Task: estimate the DFT (PBEsol) result for PdV2 (Fmmm).
Answer: bulk modulus 213 GPa

Task: estimate the hybrid DFT (HSE06) result for PbGe2Si5 (Pmm2).
Answer: volume 22.8 Å³/atom

Task: estimate the HISS result for PbLu (Cmcm).
Answer: density of states within about 0.2 eV of the Fermi level 0.388 states/eV per atom and mean Fermi velocity 6.605 10⁵ m/s

Q: What does BEEF-vdW give for Pt3CaB (P4mm) (lattice parameters set to LaPt3B values)?
A: The theoretical band gap is 0.00 eV.

Q: What does DFT (r2SCAN) give for ScIn2YO6 (P1) (lattice parameters set to La2YScO6 values)?
A: The lowest optical phonon at the zone centre (negative if imaginary) is 29.15 cm⁻¹, the mean electronic relative permittivity is 4.479 and the long-wavelength refractive index (mean over directions) is 2.116.

Q: What does DFT-LDA give for AlIn3AsSb3 (R3m)?
A: The theoretical band gap is 0.00 eV.

Q: What does hybrid DFT (HSE06) give for SnGe2Te3 (Cm)?
A: The volume is 29.5 Å³/atom.

Q: What does DFT (PBEsol) give for ZnZrSc (P4/nmm)?
A: The phonon-limited resistivity at 300 K is 53.5 μΩ cm.

Q: What does DFT (r2SCAN) give for Fe2RuOsP8 (C2/m)?
A: The lowest optical phonon at the zone centre (negative if imaginary) is 129.2 cm⁻¹.

Q: What does r2SCAN+D3(BJ)-ATM give for HfSr2O4 (Pbam)?
A: The volume is 14.7 Å³/atom.

Q: What does DFT-LDA give for tungsten aluminium boride MAB phase?
A: The density of states within about 0.2 eV of the Fermi level is 0.210 states/eV per atom.

Task: estimate the DFT (r2SCAN) result for Pt2CdBaO6 (Amm2).
Answer: density 9.705 g/cm³, mean distance to the nearest neighbour 2.115 Å, lattice constant a 7.607 Å, lattice constant b 3.196 Å, lattice constant c 10.36 Å and mean distance from the Cd site to its 8 nearest neighbours 2.493 Å